Calculated properties

formula; case; functional; shortest Y bond length at the most stable site at the domain wall [Å]; Bader charge of Y at its most stable site at the domain wall [e]; d_min(Y) in the preferred domain [Å]; QB(Y), lower-energy domain [e]
Y in place of Hf at the 180° domain wall on (110) in polar orthorhombic (Pca21) HfO2; with the tetragonal pattern reversed and the polar layers in register, charge -1, defect at (0, 0, 0) of the non-polar parent's cell, one defect per 73 Å² of wall; r2SCAN+rVV10; 2.17; 2.24; 2.15; 2.24